Computed values

Co4HfVSi4 (Cmmm) | GGA-PBEsol | net magnetization: 0.10 Bohr magnetons per atom
tetragonal La3FeAl2O9 (P4/mmm, tetragonal), -1% biaxial strain parallel to (001) | GGA-PBEsol (remark: doubtful) | net magnetization: 0.16 Bohr magnetons per atom
WMo2VSe8 (P-6m2) | rVV10 | net magnetization: 0.07 Bohr magnetons per atom
CoI2 (P-3m1) | LDA | net magnetization: 0.34 Bohr magnetons per atom
orthorhombic Gd2Mn3Ru (Ama2, orthorhombic) | PBE+U | net magnetization: 0.00 Bohr magnetons per atom
MgV2O4 (Imma), +4.5% shear strain between [100] and [001] | GGA-PBE | net magnetization: 0.57 Bohr magnetons per atom
hexagonal Ca3FeN3 (P63/m, hexagonal), +1% biaxial strain parallel to (0001) | AM05 | net magnetization: 0.00 Bohr magnetons per atom
hexagonal FeTaP2I2 (P-6m2, hexagonal), -0.8% biaxial strain parallel to (0001) | vdW-DF-cx | net magnetization: 0.20 Bohr magnetons per atom